When RhSiTi [P6₃/mmc, #194] is calculated with HSE06, the theoretical energy band gap is 0.00 eV.